the decomposition of surface-bound NH3 to surface-bound NH2 and H on Mo(110) with 8.0 coadsorbed O atoms per nm² (1.12 nm² cell) was studied in optB88-vdW//rev-vdW-DF2 (remark: the same calculation in rev-vdW-DF2 missed its lab check on clean surfaces' barriers; any barrier to entering the layer is left out), where its transition-state energy relative to the gas-phase reactant equals -0.14 eV.